First-principles data

Q: What does hybrid DFT (HSE06) give for Te on Si's site next to a vacancy of Si in diamond cubic Si (Fd-3m) (charge +1, spin 1/2, about Cs symmetry, nucleus: Si with 3 Si at 2.35 to 2.48 Å, 3.7 Å from the atom with the most spin, mean of 2 alike)?
A: The Voronoi atomic spin population ρ is 0.027 electrons, the s contribution to the site's PAW-sphere spin magnetisation is 0.003 electrons, the site-projected net spin of p character (PAW sphere) is 0.004 electrons and the d-projected spin magnetization within the atom's PAW sphere is 0.002 electrons.